Simulation summary

TiCo6P4 (space group P-6m2), carbon atom occupying a phosphorus lattice site (C_P) (6-fold site), 1/12 substitution | r²SCAN | DOS within ~0.4 eV of EF: 0.724 states/eV per atom